Task: estimate the r²SCAN+rVV10 result for Ta(NtBu)(NEt2)3 adsorbed on bare monoclinic ZrO2(-111) (coverage 0.56 per nm², intact) (remark: at best metastable, as a reacted form is lower in r2SCAN+rVV10).
Answer: surface deformation energy 1.32 eV, deformation energy of the adsorbate 3.08 eV, interaction energy between the deformed adsorbate and the deformed surface -7.28 eV and nonlocal dispersion contribution to the adsorption energy -1.50 eV